Calculated properties

Crystal & Symmetry & Theory & Plasma frequency [eV] & Root-mean-square Fermi velocity [×10⁵ m/s] & ρλ [×10⁻¹⁶ Ω m²] & Minimum plasma frequency [eV] & Highest plasma frequency ω$_{p}$ in any direction [eV] & ρλ product along the best axis [×10⁻¹⁶ Ω m²] \\
\hline
Pt$_{6}$Pd$_{2}$LaCaB$_{2}$ & P6/mmm, #191 & r2SCAN & 3.64 & 5.85 & 22.9 & 3.10 & 4.53 & 15.3 \\